Computed values

r2SCAN run on amorphous InGaZnO4 (a-InGaZnO4), O atom (neighbours Zn at 2.02 Å (which has 5 O), In at 2.22 Å (6 O), In at 2.24 Å (6 O), In at 2.32 Å (6 O); 2.56 Å from the defect) at interstitial H (charge -1; as H on metal; nearest metals Ga at 1.6 Å, In at 2.5 Å, In at 2.8 Å, In at 3.1 Å and Ga at 3.2 Å) (remark: such values missed their lab check; a learned potential made the glass; usually not the lowest form at this charge) finished: quadrupole coupling C_Q of ¹⁷O = -1.70 MHz, field-gradient asymmetry η = 0.78